DFT results

Ni4W (I4/m, tetragonal), single-crystalline, (001) top surface, in-plane current with I ⟂ [100], specularity parameter p = 0 at all surfaces; r²SCAN + a Boltzmann size-effect model (remark: not checked against measurements; its bulk resistivity comes from a calculation that missed its lab check); thin-film resistivity at 295 K (5 nm thick): 51.6 μΩ cm; thin-film resistivity at 295 K (10 nm thick): 41.8 μΩ cm; thin-film resistivity at 295 K (20 nm thick): 36.9 μΩ cm
Au2Ca (Imma, orthorhombic), single-crystalline, specularity parameter p = 0, average over crystal orientations; PBEsol + a Boltzmann size-effect model (remark: not checked against measurements; its bulk resistivity comes from a calculation that missed its lab check); thin-film resistivity at 295 K (5 nm thick): 27.0 μΩ cm; thin-film resistivity at 295 K (10 nm thick): 19.5 μΩ cm; thin-film resistivity at 295 K (20 nm thick): 15.4 μΩ cm; thin-film resistivity at 295 K (50 nm thick): 12.9 μΩ cm
Co2MoB4 (Immm, orthorhombic), single-crystalline, specularity parameter p = 0, average over crystal orientations; PBEsol + a Boltzmann size-effect model (remark: not checked against measurements; its bulk resistivity comes from a calculation that missed its lab check); thin-film resistivity at 295 K (5 nm thick): 26.0 μΩ cm; thin-film resistivity at 295 K (10 nm thick): 18.8 μΩ cm; thin-film resistivity at 295 K (20 nm thick): 14.9 μΩ cm; thin-film resistivity at 295 K (50 nm thick): 12.4 μΩ cm
alpha-tungsten monoboride (I4_1/amd, tetragonal), single-crystalline, specularity parameter p = 0, average over crystal orientations; r²SCAN + spin-orbit coupling + a Boltzmann size-effect model (remark: not checked against measurements; its bulk resistivity comes from a calculation that missed its lab check); thin-film resistivity at 295 K (5 nm thick): 27.7 μΩ cm; thin-film resistivity at 295 K (10 nm thick): 22.1 μΩ cm; thin-film resistivity at 295 K (20 nm thick): 19.2 μΩ cm; thin-film resistivity at 295 K (50 nm thick): 17.6 μΩ cm